anatase TiO2, (101) film at +0.5% biaxial strain, space group C2/m
functional: DFT (PBEsol)
remark: not checked against measurements
total-energy difference (strained minus stress-free cell): 1.5 meV per formula unit
mean biaxial stress (negative if compressive): 1.4 GPa

perovskite-phase SrZrO3, 0% biaxial strain in the (001) film plane, Pnma symmetry
functional: DFT-LDA
remark: not checked against measurements
total-energy difference (strained minus stress-free cell): 0.2 meV per formula unit
mean biaxial stress (negative if compressive): 0.2 GPa

rutile TiO2 with 2 Ti replaced by Al and 1 oxygen vacancy in a supercell of 8 formula units, lowest-energy config. found, (110) film, ε_biaxial = -2%, SG Cm
functional: DFT-LDA
remark: not checked against measurements
total-energy difference (strained minus stress-free cell): 40.6 meV per formula unit
mean biaxial stress (negative if compressive): -11.2 GPa